Within a relaxation time of 10 fs in r²SCAN with spin-orbit coupling, Hg3Te2S [Imm2] (temperature: 300, doping: 20) is found to have a power factor S²σ at optimal electron doping at room temperature for a relaxation time of 10 fs of 1.7 μW/(cm K²) and a p-type PF_max (300 K, τ = 10 fs) of 4.7 μW/(cm K²).
Te3S [P3_121] (temperature: 300, doping: 19) was studied in a relaxation time of 10 fs in r²SCAN with spin-orbit coupling, where its power factor S²σ at optimal electron doping at room temperature for a relaxation time of 10 fs equals 6.7 μW/(cm K²) and its p-type PF_max (300 K, τ = 10 fs) equals 31.1 μW/(cm K²).
Within a relaxation time of 10 fs in r²SCAN with spin-orbit coupling, KZn4AsP2 [R-3m] (temperature: 300, doping: 20) is found to have a power factor S²σ at optimal electron doping at room temperature for a relaxation time of 10 fs of 33.6 μW/(cm K²) and a p-type PF_max (300 K, τ = 10 fs) of 6.3 μW/(cm K²).
hafnium oxysulfide (HfOS) [R-3m] (temperature: 300, doping: 20) was studied in a relaxation time of 10 fs in r²SCAN with spin-orbit coupling, where its power factor S²σ at optimal electron doping at room temperature for a relaxation time of 10 fs equals 17.6 μW/(cm K²) and its p-type PF_max (300 K, τ = 10 fs) equals 12.0 μW/(cm K²).
TbZnSbTe [P3m1] (temperature: 300, doping: 20) was studied in a relaxation time of 10 fs in r²SCAN with spin-orbit coupling, where its power factor S²σ at optimal electron doping at room temperature for a relaxation time of 10 fs equals 14.4 μW/(cm K²) and its p-type PF_max (300 K, τ = 10 fs) equals 4.1 μW/(cm K²).